Calculations on random substitution of aluminum by tin in Al (space group Fm-3m) (5.8 per 100 lattice sites) with PBEsol yield a shortest distance from Sn to the nearest Sn of 3.06 Å, a shortest distance from Sn to the nearest Al of 2.84 Å and a shortest distance from Al to the nearest Al of 2.73 Å.